1. MoNa$_2$Br$_6$ (space group No. 148), -1.5% uniaxial strain along [11-20]: HISS net magnetization 0.22 μB per atom
2. HfTaMn2 (space group P4/mmm): PBEsol+SOC net magnetization 0.11 μB per atom
3. VMgCaI$_6$ (space group No. 149), +2% biaxial strain in the (0001) plane: vdW-DF-cx net magnetization 0.33 μB per atom
4. PdFe$_3$O (space group No. 221): r²SCAN net magnetization 1.75 μB per atom
5. ordered MnCdS$_{0.5}$Se$_{1.5}$ (space group No. 160): TASK (remark: not the ground state) net magnetization 1.25 μB per atom
6. Ni$_2$CoBa$_6$Ge$_3$ (space group No. 8): GGA-PBEsol net magnetization 0.07 μB per atom
7. Zn$_2$NiSi (space group No. 139), on the lattice of NiCu2Si: HSE06 (remark: doubtful: the cells may be in different spin or electronic states, so their differences needn't come from the stated change) net magnetization 0.06 μB per atom
8. IrAgNiCo (space group No. 25), +1% uniaxial strain along [010]: GGA-PBEsol net magnetization 0.65 μB per atom
9. Pd$_2$Co$_5$Mn (space group No. 139): GGA-PBEsol net magnetization 1.55 μB per atom
10. Co$_5$Mo (space group No. 65), on the lattice of MoPd5: r²SCAN net magnetization 1.71 μB per atom
11. GaPd$_2$Mn (space group No. 225): r2SCAN+rVV10 net magnetization 1.09 μB per atom
12. L21 InCo$_2$Fe: GGA-PBEsol net magnetization 1.27 μB per atom